SOGGA gives FeMn2Si [No. 139] (remark: doubtful) a N(E) within ~0.4 eV of E_F of 0.923 states/eV per atom, a spin polarization ratio near the Fermi energy of 73.86 % and a largest on-site spin moment of 2.367 μ_B. DFT (LDA) gives a neutral Ti vacancy (next to 6 Al and 6 Ti) in Al3CuTi2 [No. 156] (24-atom supercell) a N(E) within ~0.4 eV of E_F of 0.735 states/eV per atom. OFR2 gives ordered Sn0.25Ge0.75 [No. 8] a N(E) within ~0.4 eV of E_F of 0.070 states/eV per atom. DFT-HSE06 gives a neutral In vacancy in In4Ba9N [No. 2] (28-atom supercell) a N(E) within ~0.4 eV of E_F of 0.834 states/eV per atom.